Simulation summary

Q: What does r2SCAN give for tetragonal CoRuZrSc (space group P4mm, #99) (remark: doubtful)?
A: The net magnetic moment μ is 0.11 μB per atom.

Task: estimate the HISS result for orthorhombic Ba$_{3}$Sb$_{2}$O (space group Pbam, #55).
Answer: computed largest spacing between adjacent energy levels near the Fermi level 1.197 eV and computed HOMO-LUMO energy gap ΔE$_{HL}$ 1.197 eV

Q: What does r2SCAN give for a neutral N vacancy (next to 2 Mo and 4 W) in WMo3N2 (space group P-4m2) (24-atom cell)?
A: The avg. 1NN radial relaxation around the defect (+ outward, − inward) is -0.092 Å and the maximum host-atom displacement is 0.175 Å.

Q: What does PBEsol give for trigonal Ni$_{3}$CoFe (space group P3m1, #156)?
A: The ΔE$_{f}$ is 0.01 eV atom⁻¹.